DFT results

monoclinic I$_{6}$MgV$_{2}$ [C2/m] by r²SCAN+D3(BJ) => mean distance from the I site to its 3 nearest neighbours 2.869 Å